Calculated properties

formula; system; theory; remark; spin-up minus spin-down electron count in the atom's Voronoi cell [electrons]
ferroelectric orthorhombic hafnium(IV) oxide; pair made of an O interstitial and substitutional Zr on the Hf site, charge +1, spin 1/2, about C1 symmetry, nucleus: Hf with 7 O at 2.03 to 2.25 Å, 4.56 Å from the atom with the most spin; r²SCAN on HSE06 geometries; "this charge is never the stable one; the electron may be partly the host's own"; 0.002